First-principles data

Within HSE06 hybrid DFT, Th2ZrO6 (Immm) is found to have a calculated direct band gap of 5.31 eV.